First-principles data

C₄H₁₆Cl₄FeN₂ in P2₁/c, #14 (2 GPa) was studied in rVV10, where its net magnetic moment equals 0.15 μB/atom.
Within rev-vdW-DF2, PtSe₂O₈ in C2/m, #12 is found to have a shear modulus (Hill average) of 7.03 GPa, a Young's modulus (Hill average) of 19.02 GPa and a Poisson's ratio (Hill average) of 0.352.
K2Ti4O9 in C2/m (-1.2% uniaxial strain along [010]) was studied in GGA-PBEsol, where its volume equals 13.1 Å³/atom.
Within GGA-PBEsol, Ga₂Fe₃Mn₃ in Pmmm, #47 is found to have a density of states within about 0.2 eV of the Fermi level of 0.802 states/eV per atom, a spin polarisation near the Fermi level of 14.47 % and a largest spin moment on one atom of 1.992 μB.
Within GGA-PBEsol, AlGa₃BSb₅ in R3m, #160 is found to have a bulk modulus of 58 GPa.
rocksaline WMgN₂ (-1% (0001) biaxial strain) was studied in r²SCAN, where its hole mass (harmonic mean over directions) equals 0.384 m_e, its energy relative to the unstrained cell equals 4.996 meV/atom and its mean in-plane stress, positive in tension equals -7.988 GPa.
Within GGA-PBEsol, Cu₇Ni₅ in P3m1, #156 (+2.4% biaxial strain in (0001), no Poisson relaxation) is found to have a calculated band gap of 0.00 eV.
NiCo₂Fe₃Mn₆ in Cm, #8 (Cm ordered phase, 33% dissimilar pairs) was studied in HSEsol, where its calculated band gap equals 0.00 eV.
Within r²SCAN, SnCdPbTe₃ in Imm2, #44 is found to have a density of states within about 0.2 eV of the Fermi level of 0.108 states/eV per atom.
Within HSE, In₂Ga₂Te₅Se in P1, #1 is found to have a calculated band gap of 1.37 eV.
CoRuNi2 in Pmm2 (P4mm order) was studied in GGA-PBEsol, where its lattice constant a equals 2.535 Å, its lattice constant b equals 7.598 Å, its lattice constant c equals 6.934 Å, its density equals 10.35 g/cm³ and its mean distance to the nearest neighbour equals 2.465 Å.
AuGeSb in F4̄3m, #216 was studied in r²SCAN, where its lattice constant a equals 6.548 Å, its density equals 9.259 g/cm³, its mean distance to the nearest neighbour equals 2.835 Å, its shortest distance from Au to its first shell of neighbours equals 2.835 Å and its longest distance from Au to its first shell of neighbours equals 2.835 Å.